Within DFT (PBEsol), the (11-20) surface of YCuTe2 (P3m1) (8.6 Å film) is found to have a mean nearest-neighbor separation of 2.636 Å, a distance between the top and bottom atomic planes of the slab of 6.957 Å and a shortest nearest-neighbor distance of 2.515 Å.

Within r2SCAN meta-GGA, the (001) surface of W2MoSi6 (C222) (13.2 Å film) is found to have a mean nearest-neighbor separation of 2.498 Å, a distance between the top and bottom atomic planes of the slab of 11.10 Å and a shortest nearest-neighbor distance of 2.434 Å.

Al2Sc3N5 (010) (Immm) (film thickness 4.4 Å) was studied in DFT (PBE), where its mean nearest-neighbor separation equals 2.085 Å, its distance between the top and bottom atomic planes of the slab equals 2.772 Å and its shortest nearest-neighbor distance equals 2.021 Å.

ScCsF4 (100) (I-4m2) (film thickness 4.1 Å) was studied in DFT (PBEsol), where its mean nearest-neighbor separation equals 2.106 Å, its distance between the top and bottom atomic planes of the slab equals 2.498 Å and its shortest nearest-neighbor distance equals 1.963 Å.

HgCdSSe (11-20) (P3m1) (film thickness 4.2 Å) was studied in DFT-LDA, where its mean nearest-neighbor separation equals 2.453 Å, its distance between the top and bottom atomic planes of the slab equals 2.716 Å and its shortest nearest-neighbor distance equals 2.418 Å.

Within DFT (PBE), the (100) surface of PtNiGeSi (Pmn21) (5.4 Å film) is found to have a mean nearest-neighbor separation of 2.346 Å, a distance between the top and bottom atomic planes of the slab of 3.541 Å and a shortest nearest-neighbor distance of 2.292 Å.

Within DFT (PBEsol), In5P3As2 (11-20) (R3m) (film thickness 8.4 Å) is found to have a mean nearest-neighbor separation of 2.553 Å, a distance between the top and bottom atomic planes of the slab of 7.109 Å and a shortest nearest-neighbor distance of 2.514 Å.

Within DFT (PBEsol), a (11-20) film of ScInN2 (about 7 Å thick, with Y for the outermost Sc) is found to have a mean nearest-neighbor separation of 2.099 Å, a z_max − z_min of the atomic positions of 5.666 Å and a first-neighbor distance from a substitutional site to the film's host atoms of 2.162 Å.

Within DFT (PBEsol), the (10-10) surface of Al2InGa3Sb6 (P31m) (19.7 Å film) is found to have a mean nearest-neighbor separation of 2.655 Å, a distance between the top and bottom atomic planes of the slab of 18.31 Å and a shortest nearest-neighbor distance of 2.607 Å.

TiSiC2 (11-20) (P3m1) (film thickness 4.8 Å) was studied in DFT (PBE), where its mean nearest-neighbor separation equals 1.890 Å, its distance between the top and bottom atomic planes of the slab equals 3.421 Å and its shortest nearest-neighbor distance equals 1.795 Å.

Within DFT (PBEsol), the (010) surface of GaAl2Sb3 (Cm) (6.5 Å film) is found to have a mean nearest-neighbor separation of 2.656 Å, a distance between the top and bottom atomic planes of the slab of 4.878 Å and a shortest nearest-neighbor distance of 2.639 Å.

Within DFT (PBEsol), TlSe-type TlInTe2 (remark: doubtful: the cell's symmetry or starting geometry may have kept it from a lower structure) is found to have a mean nearest-neighbor separation of 3.085 Å and a shortest nearest-neighbor distance of 2.979 Å.

Within DFT (PBEsol), the (0001) surface of EuCd2As2 (P-3m1) (14.2 Å film) is found to have a mean nearest-neighbor separation of 2.735 Å, a distance between the top and bottom atomic planes of the slab of 11.77 Å and a shortest nearest-neighbor distance of 2.610 Å.

Al3Ir (111) (Pm-3m) (film thickness 11.1 Å) was studied in DFT (PBEsol), where its mean nearest-neighbor separation equals 2.649 Å, its distance between the top and bottom atomic planes of the slab equals 9.069 Å and its shortest nearest-neighbor distance equals 2.617 Å.

Within DFT-LDA, Li5Cl3Br2 (11-20) (R-3m) (film thickness 7.2 Å) is found to have a mean nearest-neighbor separation of 2.367 Å, a distance between the top and bottom atomic planes of the slab of 5.894 Å and a shortest nearest-neighbor distance of 2.308 Å.

Within DFT (PBE), a (100) film of NbMnGe4 (about 8 Å thick ({001} on the underlying tetragonal axes), with Pb for the outermost Ge) is found to have a mean nearest-neighbor separation of 2.746 Å, a z_max − z_min of the atomic positions of 8.384 Å and a first-neighbor distance from a substitutional site to the film's host atoms of 3.117 Å.

zincblende tantalum monocarbide (110) (film thickness 11.8 Å) was studied in DFT-LDA, where its mean nearest-neighbor separation equals 2.035 Å, its distance between the top and bottom atomic planes of the slab equals 10.24 Å and its shortest nearest-neighbor distance equals 2.000 Å.

SnPb4S2Se3 (11-20) (R-3m) (film thickness 6.5 Å) was studied in DFT (PBE), where its mean nearest-neighbor separation equals 2.769 Å, its distance between the top and bottom atomic planes of the slab equals 4.309 Å and its shortest nearest-neighbor distance equals 2.576 Å.

An atomically thin sheet of antimony triselenide (Pnma) (4 monolayers) was studied in PBE+D3(BJ), where its mean nearest-neighbor separation equals 2.680 Å, its z_max − z_min of the atomic positions equals 22.89 Å and its average layer spacing d_avg equals 5.890 Å.

LCO (110) (P4/mmm) (film thickness 8.3 Å) was studied in DFT (PBE), where its mean nearest-neighbor separation equals 1.891 Å, its distance between the top and bottom atomic planes of the slab equals 6.618 Å and its shortest nearest-neighbor distance equals 1.888 Å.

The (10-10) surface of L11 NiCu (R-3m) (4.3 Å film) was studied in DFT (PBEsol), where its mean nearest-neighbor separation equals 2.369 Å, its distance between the top and bottom atomic planes of the slab equals 3.369 Å and its shortest nearest-neighbor distance equals 2.338 Å.

Within DFT (PBE), a film, in (100) orientation, of Ag2Sc (t ≈ 7 Å, outermost Ag atoms replaced with Hg) is found to have a mean nearest-neighbor separation of 2.910 Å, a z_max − z_min of the atomic positions of 5.902 Å and a first-neighbor distance from a substitutional site to the film's host atoms of 2.962 Å.

An atomically thin sheet of ReMoS4 (Cm) (1 monolayer) was studied in PBE+D3(BJ), where its mean nearest-neighbor separation equals 2.390 Å, its z_max − z_min of the atomic positions equals 3.312 Å, its unit-cell edge length a equals 3.096 Å and its unit cell dimension b equals 5.484 Å.

Within PBE+D3(BJ), an atomically thin sheet of VHf2Se6 (C2/m) (2 monolayers) is found to have a mean nearest-neighbor separation of 2.584 Å, a z_max − z_min of the atomic positions of 9.320 Å and an average layer spacing d_avg of 6.031 Å.

tantala (010) (Cmmm) (film thickness 19.5 Å) was studied in r2SCAN meta-GGA, where its mean nearest-neighbor separation equals 1.933 Å, its distance between the top and bottom atomic planes of the slab equals 17.56 Å and its shortest nearest-neighbor distance equals 1.881 Å.

The (010) surface of SiO2 (Cc) (8.8 Å film) was studied in DFT (PBE), where its mean nearest-neighbor separation equals 1.579 Å, its distance between the top and bottom atomic planes of the slab equals 7.619 Å and its shortest nearest-neighbor distance equals 1.536 Å.

fluorite-type cobalt disilicide (110) (Fm-3m) (film thickness 7.6 Å) was studied in DFT (PBE), where its mean nearest-neighbor separation equals 2.309 Å, its distance between the top and bottom atomic planes of the slab equals 5.764 Å and its shortest nearest-neighbor distance equals 2.308 Å.

Within DFT (PBE), MnP-type nickel monosilicide (001) (film thickness 11.2 Å) is found to have a mean nearest-neighbor separation of 2.284 Å, a distance between the top and bottom atomic planes of the slab of 9.934 Å and a shortest nearest-neighbor distance of 2.260 Å.

rocksalt yttrium monoselenide (001) (film thickness 17.1 Å) was studied in DFT (PBEsol), where its mean nearest-neighbor separation equals 2.784 Å, its distance between the top and bottom atomic planes of the slab equals 14.65 Å and its shortest nearest-neighbor distance equals 2.691 Å.

ZnCuSrGe2 (100) (I-4m2) (film thickness 6.3 Å) was studied in DFT (PBEsol), where its mean nearest-neighbor separation equals 2.600 Å, its distance between the top and bottom atomic planes of the slab equals 4.696 Å and its shortest nearest-neighbor distance equals 2.433 Å.

A film, in (010) orientation, of WGeSi (approximately 8 Å in thickness, {001}-oriented in the parent tetragonal frame, palladium in place of the outermost germanium) was studied in DFT (PBE), where its mean nearest-neighbor separation equals 2.616 Å, its z_max − z_min of the atomic positions equals 7.193 Å and its first-neighbor distance from a substitutional site to the film's host atoms equals 2.802 Å.

Within DFT-LDA, VTl2CS (11-20) (P-6m2) (film thickness 6.8 Å) is found to have a mean nearest-neighbor separation of 2.341 Å, a distance between the top and bottom atomic planes of the slab of 6.149 Å and a shortest nearest-neighbor distance of 1.774 Å.